DFT results

[r2SCAN with semicore states] amorphous InGaZnO4 (cooled at 270 K/ps), O atom (bonded to 2 In and 1 Zn at 1.94 to 2.06 Å), defect-free, quenched sample 2 (remark: such values missed their lab check; a learned potential made the glass): ¹⁷O quadrupolar coupling constant C_Q = 5.31 MHz